First-principles data

compound, space group, system, functional, result
2H-molybdenum(IV) selenide, P63/mmc, point defect Sn_Mo, r²SCAN+rVV10, distance between Sn and its nearest neighbor Se in the -2 charge state 2.62 Å; displacement of Sn from the lattice site in charge state -2 0.07 Å
2H-tungsten(IV) selenide, -, point defect Sn_W, DD-RSH-CAM, distance between Sn and its nearest neighbor Se in the -2 charge state 2.62 Å; displacement of Sn from the lattice site in charge state -2 0.05 Å
zinc blende ZnSe, F-43m, point defect Sn_Se, DD-RSH-CAM, distance between Sn and its nearest neighbor Se in the +4 charge state 2.74 Å; displacement of Sn from the lattice site in charge state +4 1.71 Å; distance between Sn and its nearest neighbor Se in the +3 charge state 2.78 Å; displacement of Sn from the lattice site in charge state +3 1.28 Å; distance between Sn and its nearest neighbor Zn in the +1 charge state 2.76 Å; displacement of Sn from the lattice site in charge state +1 0.02 Å